interface model of orthorhombic Hf₀.₅Zr₀.₅O₂(100) on a-SiO₂, Si atom (bonded to 3 O at 1.61 to 1.65 Å and 1 Si at 2.38 Å; 1.4 Å from the defect's centre; 5.1 Å into the amorphous SiO2 from the interface) at an O vacancy (charge 0; 5.7 Å into the amorphous SiO2 from the interface) in a stack; PBEsol ΔSCF on HSE06 geometries (remark: atoms' shifts narrowly missed their lab check; one small model of the interface; the alloy is an ordered stand-in; the frozen core made Si's shifts 12% too large in test molecules); core-level Si 2p binding-energy shift (relative to the same atom without the defect) -0.74 eV; initial-state part of the Si 2p shift (relative to the same atom without the defect) -0.31 eV; final-state (screening) part of the Si 2p shift (relative to the same atom without the defect) -0.43 eV
nitrided SiO2 on Si(001), Si atom (bonded to 1 O at 1.67 Å, 1 N at 1.71 Å and 2 Si at 2.34 Å; bonded to the added N; 1.2 Å into the Si from the interface) at a regular Si-Si bond with added NH (charge 0; 0.8 Å into the Si from the interface) in a stack; PBEsol ΔSCF on HSE06 geometries (remark: atoms' shifts narrowly missed their lab check; one small model of the interface; the frozen core made Si's shifts 12% too large in test molecules); core-level Si 2p binding-energy shift (relative to the mean line inside the Si without the defect) 1.25 eV; initial-state part of the Si 2p shift (relative to the mean line inside the Si without the defect) 0.68 eV; final-state (screening) part of the Si 2p shift (relative to the mean line inside the Si without the defect) 0.57 eV